First-principles data

According to r2SCAN-L, Al1 N1 O1 Zn1 (space group Pmc21) (element: Al) has an Al-27 nuclear magnetic shielding σ averaged over sites of 501 ppm and an intersite spread of the ²⁷Al chemical shielding σ of 0 ppm.